formula	symmetry	method	volume [Å³ per atom]
Ca2ZnAsN	Imma	HSE	18